Computed values

[optB86b-vdW] Co7Al [#225]: DOS near EF (about ±0.2 eV) = 1.337 states/eV per atom, DOS spin polarization near EF = -63.00 %, largest atomic spin magnetic moment = 1.407 Bohr magnetons
[DFT-PBEsol] Y3Ni2Ag3 [#189] (remark: doubtful: the average over energy may be far from the value at the Fermi level itself, and can even change the other way): DOS near EF (about ±0.2 eV) = 0.708 states/eV per atom
[DFT (LDA)] D022 TaAl3: DOS near EF (about ±0.2 eV) = 0.169 states/eV per atom, Fermi-surface average of vF = 3.219 10⁵ m/s
[PBEsol+SOC] Mn2PdAuSb2 [#115]: DOS near EF (about ±0.2 eV) = 0.235 states/eV per atom, largest atomic spin magnetic moment = 4.049 Bohr magnetons, max. abs. orbital moment on a single atom = 0.027 Bohr magnetons